| Formula | Symmetry | System | Method | Remark | Net magnetic moment [μB per atom] |
|---|---|---|---|---|---|
| NiAl7 | Fm-3m, No. 225 | same cell size and shape as TiAl7 | vdW-DF-C09 | - | 0.00 |
| KMnTe2 | I-4m2, No. 119 | - | optB88-vdW | - | 1.00 |
| WFeCoSi | F-43m, No. 216 | - | DFT (PBEsol) | - | 0.60 |
| Ta2W2Co | I4/mmm | - | DFT (r2SCAN) | not the ground state | 0.35 |
| VInAsF6 | P3, No. 143 | - | hybrid DFT (HSE06) | - | 0.33 |
| CuNb2O6 | P-1, No. 2 | - | optPBE-vdW | not the ground state | 0.11 |
| MnRuCoAl | F-43m, No. 216 | - | r²SCAN+SOC | - | 0.77 |
| TaTiCrRu | P4mm, No. 99 | - | DFT (PBEsol) | - | 0.06 |
| Co6SiGe2 | P-62m, No. 189 | - | hybrid DFT (HSE06) | - | 1.10 |
| LiMoCl6 | R-3 | - | DFT (PBEsol) | - | 0.12 |
| Sc5FeSe6 | P-31m, No. 162 | same cell size and shape as Sc5FeTe6 | rev-vdW-DF2 | - | 0.24 |
| FeMn4Ni4 | I4/mmm, No. 139 | - | DFT (PBEsol) | not the ground state; doubtful | 0.01 |